Computed values

LaPt3Al2 (Cmcm), (110) surface, 19.0 Å film by DFT-r2SCAN → work function 3.68 eV
Pd₈Ag (I4/mmm, #139), (110) slab, 11.7 Å thick layer by DFT-r2SCAN → surface energy 1.73 J/m2
Ti₃V, (110)-oriented slab, slab thickness of about 11 Å by DFT-r2SCAN → work function 3.32 eV
PtAg₈ (I4/mmm, #139), (001) slab, 4.0 Å thick layer by DFT-PBEsol (remark: doubtful) → density of states within about 0.2 eV of the Fermi level 0.284 states/eV per atom
LaTaN₂O (Pbcm, #57) by DFT-HSE06 → lattice constant a 5.677 Å, lattice constant b 5.649 Å, lattice constant c 8.157 Å, density 9.239 g/cm³, mean distance to the nearest neighbour 2.112 Å, shortest distance between two atoms 1.960 Å
SnGe₇Se₇Te (Pmm2, #25), neutral missing Se atom (site 3 of 5), 32-atom supercell, elemental reference states by PET-OMat-S (machine-learned potential) → defect formation energy 1.75 eV
Li₂TeCl₆ (P3̄1m, #162) by rVV10 → bulk modulus 18 GPa
NbRuNiAl (I4̄m2, #119) by DFT-HSE06 (remark: doubtful: it includes the strain energy of another functional's geometry) → energy of formation -0.58 eV/atom
InGaSe2 (Imm2), sheet, 1 layer by HSE06+D3 → ionization energy 6.27 eV
Cs₂TlAs (P2₁/m, #11), (010) slab, 7.5 Å thick layer by DFT-r2SCAN → electron affinity 1.70 eV
IrAlF₆ (R3̄, #148) by DFT-r2SCAN → energy of formation -2.66 eV/atom
NiSn3 (P63/m), (0001) surface, 4.0 Å film by DFT-r2SCAN → work function 4.30 eV
Au3In2Sn (P21/m), (010) surface, 7.7 Å film by rev-vdW-DF2 → work function 4.19 eV
RbNaHg₂Br₆ (R3̄, #148) by DFT-HSE06 → calculated band gap 3.23 eV
TaW₂MoP₄ (P3m1, #156), substitutional Hf on the W site (site 1 of 2), 1/8 substitution by DFT-r2SCAN → lattice constant a 3.267 Å, lattice constant c 12.94 Å, mean distance from the doped site to its 6 nearest neighbours 2.529 Å, change in volume per atom 1.244 %
FeCo₂Al₃ (P4/mmm, #123), (110) slab, 6.0 Å thick layer by DFT-PBEsol (remark: doubtful) → net moment 0.37 μB/atom